Calculations on Ga2Be6Cd27S35 [P1] with r²SCANh yield an enthalpy of formation of -0.86 eV per atom.